Calculated properties

amorphous InGaZnO4 of low density (5.53 g/cm³), Ga atom (bonded to 4 O; 2.85 Å from the defect) at an O vacancy holding two H (charge +2; as one H on metal and a hydroxyl; the missing O was bonded to 2 In and 2 Zn; nearest metals In at 1.9 Å, In at 2.1 Å, Zn at 2.4 Å, Zn at 3.1 Å and Ga at 3.6 Å); LAK on r2SCAN geometries (remark: such values missed their lab check; a learned potential made the glass); quadrupole coupling C_Q of ⁷¹Ga -15.6 MHz
fcc Cu Σ3(111)[1-10] symmetrical tilt grain boundary with Ti solute, substituting for Cu 2.1 Å from the boundary plane, one solute atom per 0.66 nm²; r²SCAN (remark: this method missed its lab check); segregation energy from a substitutional site in bulk Cu (negative if bound) 0.01 eV
bare Mo(110), Al atom (bonded to 4 Mo of the surface) of the adsorbed product of the step AlMe* → Al* + Me* (earlier: AlMe3 monomer dissociates at its bond to Me, then the fragment gives Me to the face), coverage 0.89 per nm²; r2SCAN ΔSCF on r2SCAN+rVV10 geometries (remark: not checked against measurements; the product may have lower forms); core-level Al 2p3/2 binding-energy shift (relative to Al bonded to 3 C in gaseous AlMe3, after adding the adsorbate-free surface's work function) -3.00 eV; initial-state part of the Al 2p3/2 shift (relative to Al bonded to 3 C in gaseous AlMe3, after adding the adsorbate-free surface's work function) 1.17 eV; final-state (screening) part of the Al 2p3/2 shift (relative to Al bonded to 3 C in gaseous AlMe3, after adding the adsorbate-free surface's work function) -4.17 eV
reaction IrCl(OH)(g) + e⁻ → Ir(OH)⁺(g) + Cl⁻(g) + e⁻; PBE0-D3(BJ)//ωB97X-D3(BJ) (remark: not checked against measurements); thermochemical threshold energy at 0 K 9.19 eV
Ti on an inner site of S in free-standing monolayer TiS3; HSE (remark: the same atoms are lower as another defect; may be a broken-symmetry spin state; such sites, shapes and spins missed their lab check); net spin moment (charge +1) 1 μB
the gas-phase dissociative ionization e⁻ + SnH3(NiPr2) → SnH2(NiPr2) + H⁺ + 2 e⁻; ωB97M-V//ωB97X-D3(BJ) (remark: not checked against measurements); thermochemical threshold energy at 0 K 16.46 eV
a-InGaZnO (In:Ga:Zn = 2:1:2), O atom (bonded to 3 In and 1 Ga at 2.08 to 2.25 Å), defect-free, quenched sample 2; LAK on r2SCAN geometries (remark: such values missed their lab check; a learned potential made the glass); quadrupole coupling C_Q of ¹⁷O 2.51 MHz
gas-phase dissociative electron attachment e⁻ + 1-C4H8 → CH3CHCHCH2⁻ + H, parent molecule: 1-butene; CCSD(T)//ωB97X-D3(BJ) (remark: not checked against measurements); thermochemical threshold energy at 0 K 3.12 eV
w-GaN:Sc with Sc at 12.5% of cation sites, stress-free, one quasi-random Ga42Sc6N48 cell, single domain; r2SCAN+rVV10; clamped-ion piezoelectric constant e33 -0.89 C/m²; internal-strain part of the piezoelectric constant e33 1.98 C/m²; clamped-ion elastic constant C33 421 GPa
SiC (polytype 3C, space group F-43m, dopant As, Si-site dopant occupancy 3.7%, concentration 1.8×10²¹ cm⁻³), periodic array of neutral dopants, at the undoped r2SCAN lattice, no spin-orbit coupling; TASK on r2SCAN geometries (remark: the same calculation in HSE06 missed its lab check); optical effective mass (undoped host with as many electrons in rigid bands) 0.356 m_e; unscreened plasma energy (undoped host with as many electrons in rigid bands) 2.63 eV
isolated neutral Ne–Mg atom pair, lowest electronic state found, relative to the separate atoms; scalar-relativistic CCSD(T) (remark: not checked against measurements); interaction energy (2.4 Å apart) 0.359 eV; interaction energy (2.6 Å apart) 0.234 eV; interaction energy (2.8 Å apart) 0.147 eV; interaction energy (3 Å apart) 0.090 eV; interaction energy (3.25 Å apart) 0.045 eV
Al(C2H5)3* → Al(C2H5)2* + C2H5* on I-precovered, Al-terminated Al3Ti(110) (6.4 I/nm²), 1.4 nm² cell; harmonic transition-state theory on rev-vdW-DF2 (remark: this method missed its lab check on clean surfaces' barriers; the barrier may be too high, as the path starts above the reactants' lowest state; may be too fast, as any rise to the separated fragments isn't counted); log10 of the forward rate constant in s⁻¹ (200 °C) -9.6; log10 of the forward rate constant in s⁻¹ (300 °C) -6.1; log10 of the forward rate constant in s⁻¹ (400 °C) -3.6; log10 of the reaction probability per collision from the gas (300 °C, if the layer doesn't block it) -18.0
polar orthorhombic (Pca21) HfO2 with Ti on 6.25% of the cation sites, (111) film at -1% biaxial strain, one quasi-random Hf30Ti2O64 cell, uniform polarization reversal with oxygen crossing the cation planes, through Pbcm; GGA-PBEsol (remark: the same calculation in r2SCAN+rVV10 missed its lab check; real films switch at far lower fields); intrinsic coercive field from the path's steepest slope (forward) 17.6 MV/cm; intrinsic coercive field from the path's steepest slope (backward) 17.5 MV/cm
O-O bond scission in adsorbed O2 to give 2 O* on Rh(211) precovered by 16.9 O nm⁻², 1.07 nm² cell; optB88-vdW//rev-vdW-DF2 (remark: the same calculation in rev-vdW-DF2 missed its lab check on clean surfaces' barriers; the surface itself rearranges; an adsorbed state may be short-lived; the layer has a lower arrangement that the search missed; may include a further rebuilding of the surface; the layer is metastable; the products may have a lower form, or attract); reverse activation barrier from the separately adsorbed products 0.60 eV
a-Si3N4 with 4.3 NH2/nm² and 4.3 NH/nm², reaction Mo(CO)6 → Mo(CO)5* + CO at a full inhibitor layer of pivalic acid (bound by tBuCOOH + NH2* → C5H9O2* + NH3; 3.4 per nm²), less one molecule per cell,, 1.16 nm² cell; HSE06-D3(BJ)//r2SCAN+rVV10 (remark: not checked against measurements; its edge-sharing tetrahedra may be unusually reactive; one patch of a glass that a learned potential made; the slab has a lower form); transition-state energy (relative to the separated reactants) 1.17 eV; activation barrier (from the adsorbed state) 1.83 eV; shift of the transition-state energy by the inhibitor (inhibited less uninhibited surface, each at its best site) 0.68 eV; reaction energy (from the separated reactants to the adsorbed products) 0.46 eV; reaction energy (from the separated reactants to the separated products) 0.47 eV
lone Mo adatom on TiN(111) with O filling all the sites that the next N layer would occupy; transition-state theory on rev-vdW-DF2 with r2SCAN+rVV10's prefactor (remark: the same calculation in r2SCAN+rVV10 missed its lab check on barriers; an idealized termination); rate per path of hopping in the easiest direction (25 °C) 1.2e-10 s⁻¹; rate per path of hopping in the easiest direction (100 °C) 5e-06 s⁻¹; rate per path of hopping in the easiest direction (250 °C) 0.94 s⁻¹; rate per path of hopping in the easiest direction (400 °C) 790 s⁻¹
amorphous In-Ga-Zn oxide (In:Ga:Zn = 4:1:1), O atom (bonded to 3 In and 1 Ga at 1.93 to 2.30 Å), defect-free, quenched sample 1; r2SCAN with semicore states (remark: such values missed their lab check; a learned potential made the glass; the sign means little, as η is near 1); quadrupole coupling C_Q of ¹⁷O 1.62 MHz
bare (0001) face of ruthenium, reaction Hf(OtBu)4 → Hf(OtBu)3* + OtBu* (Hf(OtBu)4 = tetrakis(tert-butoxo)hafnium) at a full inhibitor layer of aniline (bound by aniline → C6H6N* + ½ H2; 1.9 per nm²), 1.57 nm² cell, gas at 10 Pa; transition-state theory on r2SCAN+rVV10 (remark: not checked against measurements; with estimated vibrations); log10 of the prefactor of the reaction from the adsorbed state in s⁻¹ (250 °C) 13.1; log10 of the rate constant of the reaction from the adsorbed state in s⁻¹ (250 °C) 6.3
ZnO, Al–vacancy defect pair (Al_{Zn}–V_{Zn}), charge +1, spin 1, about Cs symmetry; PBEsol on HSE06 geometries; net spin on all the Al atoms 0.00 electrons; net spin on all the O atoms 1.72 electrons; net spin on all the Zn atoms 0.28 electrons
gas-phase protolysis Ru(CH3)Cp(CO)2 + CH3OH → Ru(CH3O)Cp(CO)2 + CH4; transition-state theory with Eckart tunneling on PW6B95-D3(BJ)//ωB97X-D3(BJ) (remark: the same calculation in ωB97M-V missed its lab check on rates); log10 of the rate constant in cm³ molecule⁻¹ s⁻¹ (100 °C, high-pressure limit) -42.9; log10 of the rate constant in cm³ molecule⁻¹ s⁻¹ (200 °C, high-pressure limit) -36.9; log10 of the rate constant in cm³ molecule⁻¹ s⁻¹ (300 °C, high-pressure limit) -32.9; log10 of the rate constant in cm³ molecule⁻¹ s⁻¹ (400 °C, high-pressure limit) -30.1
interstitial Cl in amorphous In-Zn oxide (In:Zn = 5:1), charge -1, as a chloride ion, with Cl bonded to In at 2.56 Å, In at 2.76 Å, In at 2.94 Å; r²SCAN (remark: a learned potential made the glass); highest harmonic wavenumber of the defect's atoms, with the host held 254 cm-1; Bader charge of that Cl -0.69 e
the reaction Hdmap* → dmap* + H* on Al-terminated θ-CuAl2(001), Hdmap: 1-dimethylamino-2-propanol, dmap: 1-dimethylamino-2-propoxide; RPBE//rev-vdW-DF2; activation barrier from the adsorbed reactant 0.30 eV; energy of the transition state relative to the gas-phase reactant 0.21 eV
P21/c monoclinic phase of Hf0.5Zr0.5O2 with Ti dopants occupying 12.5% of cation sites, stress-free, one quasi-random Hf14Zr14Ti4O64 cell; r²SCAN; mean static permittivity (at fixed strain) 21.3; lowest principal static permittivity (at fixed strain) 16.6; middle principal static permittivity (at fixed strain) 22.6; highest principal static permittivity (at fixed strain) 24.8
aqueous conversion of [Zn(C7H6N2)(OH)(H2O)2]⁺ (tetrahedral, singlet, ligand bound by 1 ring N, protonated at ring N) to [Zn(C7H5N2)(H2O)5]⁺ (octahedral, singlet, ligand bound by 1 ring N), balanced by liquid water; ligand, in any protonation state: benzimidazole; r2SCAN-D4/SMD//B3LYP-D4 with no outer waters (remark: not checked against measurements); standard Gibbs energy change at 25 °C 15.0 kJ/mol
h-BN-like AlN with 16.7% Lu substitution on the cation sublattice, layers constrained to be planar, clamped to the wurtzite phase's (0001) plane at -1% biaxial strain, one quasi-random Al40Lu8N48 cell; r²SCAN (remark: the same calculation in HSE06 missed its lab check); calculated band gap (counting any defect levels) 2.7 eV
homogeneous gas reaction in which SiH(CH3)3 and Zn(C2H5)2 swap ligands to yield SiH(CH2CH3)(CH3)2 and Zn(C2H5)(CH3); ωB97X-D3(BJ); activation entropy at 298 K and 1 bar (from separated reactants, singlet path) -182.3 J/(mol K); zero-point contribution to the activation enthalpy (from separated reactants, singlet path) 3.1 kJ/mol
the gas-phase dissociative electron attachment e⁻ + TaCl4(acac) → TaCl4⁻ + acac, acac: acetylacetonato; PBE0-D3(BJ)//ωB97X-D3(BJ) (remark: not checked against measurements; a ground state's spin is unsure); thermochemical threshold energy at 0 K 2.47 eV
second transition state in the aqueous oxidation of the Si-C bond of SiF3-CH3 (a cluster model of a low-k organosilicate) by HO2⁻, 3 further explicit waters, etchant at 1 mol/L, multistep oxidation; at this point: Si-O forms, C-O forms, Si-C breaks, O-O breaks and H transfer; B3LYP-D4/C-PCM; Si-C distance (bond to the leaving group) 2.111 Å; magnitude of the imaginary frequency 547 cm-1
amorphous SiO2 slab bearing 4.1 OH per square nanometer of surface, band of the Si-O stretch of OH bonded to Si (mixed with the motion of the slab's own bonds; symmetric Si-O stretch of OH bonded to Si; the lower in wavenumber of 2 such; one mode per cell) at the reacting site after the step O-H* + SiMe3Cl → O-SiMe3* + HCl, 1.5 nm² cell; GGA-PBEsol (remark: not checked against measurements; one small patch, and a learned potential made the glass; the product may have lower forms; rough, from few k-points); infrared intensity (per cell, summed over both in-plane directions) 57 km/mol
adsorbate-free Ir (111) facet, C atom (bonded to 3 H and C; C-C 1.53 Å) of intact adsorbed Ru(EtCp)2, coverage 0.98 per nm²; r2SCAN ΔSCF on r2SCAN+rVV10 geometries (remark: not checked against measurements; partly dissociated, with a bond stretched by over 18%; at best metastable, as a reacted form is lower); initial-state part of the C 1s shift (relative to C bonded to 3 H and C in gaseous Ru(EtCp)2, after adding the adsorbate-free surface's work function) 2.02 eV
CsCl-type RuAl Σ3 (112)[1-10] symmetric tilt boundary with Cl replacing Al, 2.29 solute atoms per nm²; r²SCAN; shortest Cl-Ru distance 2.32 Å; shortest Cl-Al distance 2.83 Å; Bader charge of the Cl solute -0.56 e; expansion normal to the boundary, relative to the clean one 0.04 Å
a 4-atom Ti cluster on monolayer WS2, lowest heaped or upright form; r2SCAN+rVV10; shortest Ti-Ti distance within the cluster 2.58 Å; shortest distance to a surface S atom 2.28 Å; net Bader charge on the cluster 2.57 e; net Hirshfeld spin moment on the cluster 2.1 μB; adhesion energy against the free cluster frozen in this shape (positive if bound) 5.83 eV